compound  symmetry  case  theory  result
RbDyO2  R-3m, No. 166  (11-20) slab, 3.5 Å thick film  r²SCAN  surface formation energy 0.7 J/m^2
ScGe2TaO8  I-4m2  -  GGA-PBEsol  bulk modulus B0 213 GPa
Ge3Si2C  I-4m2, No. 119  neutral Si vacancy, 54-atom cell, μi = μi(pure element)  LDA  energy of formation 1.1 eV
SnC2Si5  P-42m, No. 111  -  GGA-PBEsol  formation energy per atom 0.4 eV per atom